r²SCAN+rVV10 predicts that rhombohedral LaMo6Te8 [R-3] has an average imaginary part of the interband relative permittivity (800–2500 nm) of 6.6.
r²SCAN predicts that C14 ReBe2 has a wavelength of the reflectance dip of 440 nm and a reflectance at the dip of 50 %.
r²SCAN+rVV10 predicts that orthorhombic K2P3 [Fddd] has a C44 of 13.4 GPa, a C55 of 11.0 GPa and a C66 of 10.6 GPa.
r²SCAN gives monoclinic SrNb3O7N [Cm] a mean atoms-in-molecules (AIM) charge on Sr of 1.68 e, a mean atoms-in-molecules (AIM) charge on Nb of 2.76 e, a mean atoms-in-molecules (AIM) charge on O of -1.21 e and a mean atoms-in-molecules (AIM) charge on N of -1.51 e.
r²SCAN gives rhombohedral Sc4Ru2PdSn [R-3m] an elastic shear modulus of 40.9 GPa, an E-modulus of 111 GPa, a Poisson's coefficient ν of 0.35, a density of 7.00 g/cc, an inverse volume compressibility of 127 GPa and an AU of 0.67.
r²SCAN+rVV10 predicts that hexagonal SrAuBi [P6_3/mmc] has a mean atoms-in-molecules (AIM) charge on Sr of 1.45 e, a mean atoms-in-molecules (AIM) charge on Au of -0.89 e and a mean atoms-in-molecules (AIM) charge on Bi of -0.56 e.
r²SCAN gives K3LuSi2O7 [P63/mmc] an electron eff. mass (ab plane) of 0.64 m0 and a me* along c of 0.56 m0.
r²SCAN predicts that hexagonal Ba2Eu3Si7 [P-62m] has an abs(CQ) for Eu of 69.8 MHz and a highest Eu NQR frequency of 20.8 MHz.
r²SCAN gives Ti6Co2Ni [Fmmm] a site-projected magnetic moment of Co of 1.27 Bohr magnetons and a site-projected magnetic moment of Ni of 0.37 Bohr magnetons.
r²SCAN gives Fe2Pd3Pt [Cmmm] an interband contribution to ε2 at 0.5 eV of 78, an interband contribution to ε2 at 0.75 eV of 49, an interband contribution to ε2 at 1 eV of 40, an interband contribution to ε2 at 1.25 eV of 37, an interband contribution to ε2 at 1.5 eV of 34 and an interband contribution to ε2 at 2 eV of 26.
r²SCAN gives hexagonal V5Si3B [P6_3/mcm] an average Bader volume per V atom of 9.6 Å^3, an average Bader volume per Si atom of 16.2 Å^3 and an average Bader volume per B atom of 10.3 Å^3.
r²SCAN gives monoclinic Tl2Mo7O22 [C2/c] a distance to the convex hull of 12 meV atom⁻¹, a cohesion energy of 5.41 eV per atom, a density of 5.11 g/cc and a formation energy with SOC of -1.975 eV per atom.
r²SCAN predicts that orthorhombic Tb3WB7 [Cmcm] has a lightness in the CIE L*a*b* color space of 71, an a* value of -1, a CIELAB yellow-blue coordinate b* of 1 and a chroma C* of 2.
r²SCAN+U predicts that triclinic Co(SO4)F [P-1] has an average Bader volume per Co atom of 7.4 Å^3, an average Bader volume per S atom of 3.4 Å^3, an average Bader volume per O atom of 14.8 Å^3 and an average Bader volume per F atom of 13.3 Å^3.
r²SCAN+rVV10 gives CsTbTe4 [P4/nbm] (remark: 4f levels left out) a distance to the convex hull of 0.0 meV atom⁻¹, a density of 6.03 g/cc and a formation energy with SOC of -1.128 eV per atom.
HSE06 gives tetragonal Tl2ZnSiTe4 [I-42m] a computed bandgap of 0.9 eV.